Computed values

| Compound | Symmetry | System | Theory | Remark | Result |
|---|---|---|---|---|---|
| rock-salt scandium monophosphide | - | - | DFT (PBEsol) | without LO-TO splitting | top optical phonon 323 cm⁻¹ |
| C₅H₅FIN | No. 11 | - | rVV10 | doubtful | hole mass (harmonic mean over directions) 2.140 m_e |
| BaSbAs2 | C2/m | at 1 GPa | r2SCAN meta-GGA | - | lattice constant a 10.30 Å; lattice constant b 7.978 Å; lattice constant c 6.232 Å; density 5.748 g/cm³; mean distance to the nearest neighbour 2.715 Å; shortest distance from As to its first shell of neighbours 2.461 Å |
| MnAu₅Al | No. 123 | - | TM | doubtful: it includes the strain energy of another functional's geometry | energy of formation -0.1 eV per atom |